- dimerized Si(100) (2×1) fully covered by OH/H pairs, one per dimer, with the OH groups in line along one side of the row, C atom (in a molecule with no bond to the surface; bonded to H, 2 C and Hf; one of 5 alike) of intact adsorbed HfCp(NMe2)3, coverage 0.85 × 10¹⁴ cm⁻²: HSE06 ΔSCF on r²SCAN+rVV10 geometries (remark: its lab check passed, but had no case like this; the surface is metastable, as it has a lower form) C 1s core-level binding energy (CLBE, from the surface's pre-adsorption vacuum level, aligned to one measured peak) 289.81 eV